Compound  Case  Functional  Shortest nonbonded distance from adsorbate Ge to surface H [Å]  Largest change in Ge-H bond length on adsorption [Å]
GeH4 adsorbed on α-cristobalite SiO2(101) with 4.9 Si-CH3 per nm²  coverage 0.61 per nm², intact  r2SCAN+rVV10  3.02  0.004